DFT results

r²SCAN gives Au4Cu6Pt8Ru9 (Cm, #8) a bulk modulus of 230 GPa.

r²SCAN predicts that BaAl2C2 (I4/mmm) has a calculated band gap of 0.5 eV.